Al₂In₃P₅ (R3m) | PBE | hole mass (harmonic mean over directions): 0.227 m_e
GeSnS₂Se₂, ultrathin sheet, uniaxial strain of +2.4% parallel to the shortest primitive vector, no Poisson relaxation | r2SCAN | hole mass (harmonic mean over directions): 0.495 m_e | energy relative to the unstrained cell: 4.743 meV/atom | uniaxial stress, positive in tension: 1.669 N/m
ZnSnO2 (P4mm) | PBE (remark: doubtful) | hole mass (harmonic mean over directions): 1.145 m_e
K3TeF (Pm-3m), +2.4% biaxial strain in the (001) plane, other dimensions held | PBEsol | hole mass (harmonic mean over directions): 0.668 m_e | energy relative to the unstrained cell: 4.799 meV/atom | mean in-plane stress, positive in tension: 1.181 GPa
SnO2 (Fd-3m) | PBEsol (remark: doubtful) | hole mass (harmonic mean over directions): 3.394 m_e
ZnCa₃O₄ (Pm3̄m) | PBE (remark: doubtful) | hole mass (harmonic mean over directions): 1.121 m_e
Zn₂MgO₃ (Cm), uniaxial strain ∥ [100]: +2.4% | PBE (remark: doubtful: the differences between the cells may be largely numerical noise or rounding) | hole mass (harmonic mean over directions): 0.745 m_e
CoMnNb₂Sb₂ (R3m) | PBE | hole mass (harmonic mean over directions): 0.620 m_e | shear modulus (Hill average): 77.18 GPa | Young's modulus (Hill average): 199.6 GPa | elastic constant C11: 258.0 GPa | elastic constant C12: 106.9 GPa
LuSi₂TaO₈ (I4̄) | PBEsol | hole mass (harmonic mean over directions): 1.523 m_e
BaPbHf2O6 (P4/mmm), -0.8% biaxial strain in the (001) plane | vdW-DF (remark: doubtful) | hole mass (harmonic mean over directions): 1.553 m_e
LiAlS₂ (lithium aluminum disulfide) (R3m) | optB88-vdW (remark: doubtful) | hole mass (harmonic mean over directions): 0.894 m_e
Cd₂Cl₃Br (P6̄m2) | PBEsol (remark: doubtful) | hole mass (harmonic mean over directions): 2.881 m_e